Within r2SCAN meta-GGA, LaPd2Ga2 (P4/nmm, #129) is found to have a distance between the nearest palladium and gallium atoms of 2.50 Å and a distance between the nearest lanthanum and gallium atoms of 3.33 Å.

V4Zn (I4/mmm, #139) was studied in r2SCAN meta-GGA, where its shortest V–V distance equals 2.58 Å and its distance between the nearest vanadium and zinc atoms equals 2.66 Å.

Within r2SCAN meta-GGA, Sc3Cu (Cmcm, #63) is found to have a distance between the nearest scandium and copper atoms of 2.70 Å.

Within r2SCAN meta-GGA, SrRhAg (Imma, #74) is found to have a shortest Ag–Ag distance of 2.79 Å, a distance between the nearest rhodium and silver atoms of 2.80 Å and a distance between the nearest strontium and rhodium atoms of 3.23 Å.

Ir2ZrSn (P63/mmc, #194) was studied in r2SCAN meta-GGA, where its shortest Ir–Ir distance equals 2.67 Å, its distance between the nearest iridium and tin atoms equals 2.67 Å and its distance between the nearest iridium and zirconium atoms equals 2.86 Å.

Within r2SCAN meta-GGA, Cs2RbYF6 (P-1, #2) is found to have a distance between the nearest yttrium and fluorine atoms of 2.17 Å, a distance between the nearest rubidium and fluorine atoms of 2.72 Å and a distance between the nearest cesium and fluorine atoms of 3.00 Å.

Within r2SCAN meta-GGA, SrAu3In4 (P4/mmm, #123) is found to have a shortest Au–Au distance of 2.71 Å, a distance between the nearest gold and indium atoms of 2.82 Å and a distance between the nearest strontium and gold atoms of 3.50 Å.

Within r2SCAN meta-GGA, Sr6NiCu (P-31c, #163) is found to have a distance between the nearest strontium and nickel atoms of 2.98 Å and a distance between the nearest strontium and copper atoms of 3.09 Å.

Within r²SCAN+U+rVV10, KAgCrBr6 (P312, #149) is found to have a distance between the nearest chromium and bromine atoms of 2.52 Å, a distance between the nearest silver and bromine atoms of 2.73 Å and a distance between the nearest potassium and bromine atoms of 3.20 Å.

Sc4GaSe2S (P2/m, #10) was studied in r2SCAN meta-GGA, where its distance between the nearest scandium and gallium atoms equals 2.64 Å, its distance between the nearest scandium and sulfur atoms equals 2.65 Å and its distance between the nearest scandium and selenium atoms equals 2.75 Å.

Within r2SCAN meta-GGA, YMg3Co (P21/m, #11) is found to have a distance between the nearest magnesium and cobalt atoms of 2.71 Å and a distance between the nearest yttrium and cobalt atoms of 2.73 Å.

Within r²SCAN+rVV10, ordered Hg0.5Cd0.5Cl (R-3m, #166) is found to have a distance between the nearest cadmium and chlorine atoms of 2.63 Å and a distance between the nearest mercury and chlorine atoms of 3.73 Å.

Na3CrV2Se6 (C2/m, #12) was studied in r2SCAN meta-GGA, where its distance between the nearest chromium and selenium atoms equals 2.56 Å, its distance between the nearest vanadium and selenium atoms equals 2.57 Å and its distance between the nearest sodium and selenium atoms equals 2.95 Å.

Within r²SCAN+rVV10, C5H8N2 (P21/c, #14) is found to have a distance between the nearest carbon and hydrogen atoms of 1.08 Å and a distance between the nearest carbon and nitrogen atoms of 1.33 Å.

Rb3PrO3 (Imma, #74) was studied in r2SCAN meta-GGA, where its distance between the nearest praseodymium and oxygen atoms equals 2.25 Å and its distance between the nearest rubidium and oxygen atoms equals 2.72 Å.

CoNiPt (I4mm, #107) was studied in r2SCAN meta-GGA, where its distance between the nearest cobalt and nickel atoms equals 2.47 Å and its distance between the nearest cobalt and platinum atoms equals 2.63 Å.

Within r²SCAN+rVV10, C5H4NBr3 (C2/m, #12) is found to have a distance between the nearest hydrogen and nitrogen atoms of 1.05 Å, a distance between the nearest carbon and hydrogen atoms of 1.08 Å, a shortest C–C distance of 1.38 Å, a distance between the nearest carbon and bromine atoms of 1.88 Å and a distance between the nearest hydrogen and bromine atoms of 2.14 Å.

TcSe3O4 (Pm, #6) was studied in r²SCAN+rVV10, where its distance between the nearest technetium and oxygen atoms equals 1.70 Å and its shortest Se–Se distance equals 2.31 Å.

Within r²SCAN+rVV10, MgSnSb2 (I-42d, #122) is found to have a distance between the nearest magnesium and antimony atoms of 2.81 Å and a distance between the nearest tin and antimony atoms of 2.82 Å.

RbSrVS4 (P21/m, #11) was studied in r²SCAN+rVV10, where its distance between the nearest vanadium and sulfur atoms equals 2.14 Å, its distance between the nearest strontium and sulfur atoms equals 2.99 Å and its distance between the nearest rubidium and sulfur atoms equals 3.39 Å.

Sr2BiGeS5 (Cmc21, #36) was studied in r²SCAN+rVV10, where its distance between the nearest germanium and sulfur atoms equals 2.25 Å, its distance between the nearest bismuth and sulfur atoms equals 2.58 Å and its distance between the nearest strontium and sulfur atoms equals 3.04 Å.

YbVO3 (P-1, #2) was studied in r²SCAN+U, where its distance between the nearest vanadium and oxygen atoms equals 1.91 Å and its distance between the nearest ytterbium and oxygen atoms equals 2.23 Å.

Within r2SCAN meta-GGA, TaSeS2 (Pnma, #62) is found to have a distance between the nearest tantalum and sulfur atoms of 2.48 Å and a distance between the nearest tantalum and selenium atoms of 2.60 Å.

Within r²SCAN+U, Ba2FeInO5 (Cmc21, #36) is found to have a distance between the nearest iron and oxygen atoms of 1.83 Å, a distance between the nearest indium and oxygen atoms of 2.09 Å and a distance between the nearest barium and oxygen atoms of 2.67 Å.

Ag2Mn2TaS6 (C2/m, #12) was studied in r2SCAN meta-GGA, where its distance between the nearest tantalum and sulfur atoms equals 2.42 Å, its distance between the nearest manganese and sulfur atoms equals 2.45 Å and its distance between the nearest silver and sulfur atoms equals 2.69 Å.

Within r2SCAN meta-GGA, Sc5RuGa2 (Pbam, #55) is found to have a distance between the nearest scandium and ruthenium atoms of 2.61 Å and a distance between the nearest scandium and gallium atoms of 2.83 Å.

Within r2SCAN meta-GGA, Ti3IrN (Imma, #74) is found to have a distance between the nearest titanium and nitrogen atoms of 2.08 Å and a distance between the nearest titanium and iridium atoms of 2.48 Å.

Y2Zr4Ga3N3 (C2/c, #15) was studied in r2SCAN meta-GGA, where its distance between the nearest zirconium and nitrogen atoms equals 2.24 Å, its distance between the nearest yttrium and nitrogen atoms equals 2.44 Å and its distance between the nearest zirconium and gallium atoms equals 2.89 Å.

KNa2NpCl6 (R3, #146) was studied in r²SCAN+rVV10, where its distance between the nearest sodium and chlorine atoms equals 2.72 Å, its distance between the nearest neptunium and chlorine atoms equals 2.75 Å and its distance between the nearest potassium and chlorine atoms equals 3.03 Å.

Li4Ir2GaSi (P-4m2, #115) was studied in r2SCAN meta-GGA, where its distance between the nearest iridium and silicon atoms equals 2.48 Å, its distance between the nearest lithium and iridium atoms equals 2.48 Å, its distance between the nearest lithium and gallium atoms equals 2.54 Å and its shortest Li–Li distance equals 2.54 Å.

Within r2SCAN meta-GGA, TiPt2Zn2 (Cmmm, #65) is found to have a shortest Zn–Zn distance of 2.43 Å, a distance between the nearest platinum and zinc atoms of 2.68 Å and a distance between the nearest titanium and zinc atoms of 2.68 Å.

Within r2SCAN meta-GGA, Hf8MnNi2 (C2/m, #12) is found to have a distance between the nearest hafnium and nickel atoms of 2.45 Å and a distance between the nearest hafnium and manganese atoms of 2.57 Å.